DFT results

According to r2SCAN, BaCa2Ag3O6 [C2/m] has a mean interatomic distance between calcium and its 8 nearest neighbouring atoms of 2.636 Å.